DFT results

crystal	symmetry	case	method	remark	result
bare C54-TiSi2(001)	-	surface Ti atom (bonded to 8 Si, and to Cl and W of the adsorbate; level with the adsorbate-free surface's top heavy atom; one of 2 alike) beside reacted WCl6 (split into Cl3W (on Si and Ti) and 3 × Cl (on Ti)), coverage 0.64 per nm²	r2SCAN+rVV10	the thin slab distorts; the surface is metastable, as it has a lower form; other products may be lower	shortest Ti–Si bond length 2.56 Å; longest Ti–Si bond length 2.90 Å; Ti(surface)-Cl(adsorbate) bond distance 2.38 Å; Ti(surface)-W(adsorbate) bond distance 2.96 Å
reaction Ni(dmap)2* → Ni(dmap)* + dmap* on Ni/Si-terminated NiSi(111)	-	dmap: 1-dimethylamino-2-propoxide	optB88-vdW//rev-vdW-DF2	the same calculation in rev-vdW-DF2 missed its lab check	transition-state energy relative to the gas-phase reactant -4.63 eV
pristine β-Ga$_{2}$O$_{3}$(010)	-	C atom (bonded to H, O and 2 C) of intact adsorbed iPrOH, θ = 0.73 nm⁻²	PBEsol ΔSCF on r2SCAN+rVV10 geometries	its lab check passed, but had no case like this; the surface is metastable, as it has a lower form	E$_{B}$(C 1s) (adsorbate-free surface E$_{vac}$ = 0, calibrated to one experimental line) 292.62 eV
AlN	-	vacancy on the N sublattice paired with Si substituting for Al, charge 0, C3v symmetry, atom: the defect's Si, with 3 N as neighbours	PBEsol at r2SCAN's lattice	-	Einstein wavenumber ν̃_E in the stiffest direction with the remaining atoms held fixed 424 1/cm
RuSi	Pm$\bar{3}$m	pure shear stress on the (112) plane in the [$\bar{1}$$\bar{1}$1] direction	r2SCAN	-	normal strain ε$_{n}$ across the shear plane at γ = 1.4% -0.3 %; normal strain ε$_{n}$ across the shear plane at γ = 3.5% -0.7 %; normal strain ε$_{n}$ across the shear plane at γ = 7% -1.0 %; normal strain ε$_{n}$ across the shear plane at γ = 10.5% -0.8 %; normal strain ε$_{n}$ across the shear plane at γ = 14% -0.3 %
F-decorated Σ3(112)/[1$\bar{1}$0] STGB in fcc-Al	-	substituted for Al, areal solute concentration 5.12 atoms/nm²	r2SCAN	the solute changed the boundary's structure	min. F-Al interatomic distance, d$_{min}$ 1.83 Å; normal expansion relative to the clean grain boundary -0.31 Å
Ni2Al3	P-3m1	Fe on Al's site, the lowest of the inequivalent sites	PBEsol on r2SCAN geometries	not checked against measurements	Fe impurity formation energy, referenced to bulk Fe and bulk Al 1.88 eV
a single Ti adatom on Au(111) under 3% of biaxial compression	-	-	transition-state theory on PBEsol with r2SCAN+rVV10's prefactor	not checked against measurements; the adatom is metastable, as it's lower once it enters or rearranges the surface; only a scale, as the barrier is under 3 kT	single-path hopping rate in the most favorable direction at 25 °C 1.1e+12 s⁻¹; single-path hopping rate in the most favorable direction at 100 °C 1.3e+12 s⁻¹; single-path hopping rate in the most favorable direction at 250 °C 1.6e+12 s⁻¹; single-path hopping rate in the most favorable direction at 400 °C 1.8e+12 s⁻¹